Simulation summary

Crystal; Symmetry; Case; Theory; Remark; Result
Ti2AlC; P6_3/mmc; boron trapped by the titanium vacancy, nearest neighbors of B: 3 C; r2SCAN+rVV10 on rescaled r2SCAN geometries; "not checked against measurements; the lone vacancy reconstructs, with one Al atom moved from its own site to a site of Ti"; "ZPE-uncorrected E_bind(B_i–vacancy) with attraction taken as positive 0.80 eV; E_b(B–vacancy) for interstitial B (positive = bound, incl. r²SCAN ZPE) 0.76 eV"
TaC (tantalum(IV) carbide); Fm-3m; boron trapped by the carbon vacancy, nearest neighbors of B: 6 Ta; r2SCAN+rVV10 on rescaled r2SCAN geometries; not checked against measurements; "ZPE-uncorrected E_bind(B_i–vacancy) with attraction taken as positive 4.64 eV; E_b(B–vacancy) for interstitial B (positive = bound, incl. r²SCAN ZPE) 4.64 eV"
RhAl (rhodium aluminide); Pm-3m; boron trapped by the rhodium vacancy, B coordinated by 8 Al and 6 Rh; r2SCAN meta-GGA; not checked against measurements; "ZPE-uncorrected E_bind(B_i–vacancy) with attraction taken as positive 1.41 eV; binding energy E_b between the vacancy and the B interstitial (zero-point vibrations included, positive if binding is favourable) 1.50 eV"
RuAl; Pm-3m; B trapped at a vacancy of Al, B next to 8 Ru and 6 Al; RPBE on rescaled r2SCAN geometries; "not checked against measurements; the lone vacancy reconstructs, with one Ru atom moved from its own site to a site of Al"; "ZPE-uncorrected E_bind(B_i–vacancy) with attraction taken as positive 2.34 eV; E_b(B–vacancy) for interstitial B (positive = bound, incl. r²SCAN ZPE) 2.43 eV"
TiAl3 (titanium trialuminide); I4/mmm; boron trapped by the aluminum vacancy, symmetry-distinct Al site of lowest energy, 4 B–Ti and 8 B–Al contacts; RPBE on rescaled r2SCAN geometries; not checked against measurements; "ZPE-uncorrected E_bind(B_i–vacancy) with attraction taken as positive 1.54 eV; E_b(B–vacancy) for interstitial B (positive = bound, incl. r²SCAN ZPE) 1.61 eV"
TaN (tantalum(III) nitride); P-6m2; boron trapped by the tantalum vacancy, nearest neighbors of B: 2 N; RPBE on rescaled r2SCAN geometries; not checked against measurements; "ZPE-uncorrected E_bind(B_i–vacancy) with attraction taken as positive 3.48 eV; E_b(B–vacancy) for interstitial B (positive = bound, incl. r²SCAN ZPE) 3.48 eV"
RuSi (ruthenium monosilicide); Pm-3m; boron trapped by the ruthenium vacancy, B adjacent to 2 Si and 4 Ru, with off-site displacement of host Si; RPBE on rescaled r2SCAN geometries; not checked against measurements; "ZPE-uncorrected E_bind(B_i–vacancy) with attraction taken as positive 0.64 eV; E_b(B–vacancy) for interstitial B (positive = bound, incl. r²SCAN ZPE) 0.65 eV"
TiSi2 (titanium disilicide); Fddd; boron trapped by the silicon vacancy, B coordinated by 3 Si and 3 Ti; RPBE on rescaled r2SCAN geometries; not checked against measurements; "ZPE-uncorrected E_bind(B_i–vacancy) with attraction taken as positive 1.20 eV; E_b(B–vacancy) for interstitial B (positive = bound, incl. r²SCAN ZPE) 1.22 eV"
Co (cobalt metal); P6_3/mmc; bound vacancy–boron pair, ferromagnetic, B with 12 Co neighbors; r2SCAN on rescaled RPBE geometries; "not checked against measurements; this functional tends to overestimate metals' moments"; "ZPE-uncorrected E_bind(B_i–vacancy) with attraction taken as positive 1.78 eV; ZPE-corrected binding energy E_b between interstitial B and the vacancy (RPBE ZPE, positive when binding is favourable) 1.88 eV"